First-principles data

Task: estimate the LDA result for HfO$_{4}$V in I$\bar{4}$m2.
Answer: volume 11.9 Å³/atom

Q: What does revPBE give for ordered K$_{0.5}$Li$_{0.5}$TaO$_{3}$ in R3 (at a pressure of 1.5 GPa)?
A: The volume is 12.7 Å³/atom.

Q: What does PBEsol give for Sn4Ge3C in P-43m (+2.4% uniaxial strain along [111])?
A: The energy relative to the unstrained cell is 4.190 meV/atom and the uniaxial stress, positive in tension is 2.353 GPa.

Q: What does PBEsol give for Eu2InAl3 in R-3m?
A: The formation energy is -0.45 eV/atom.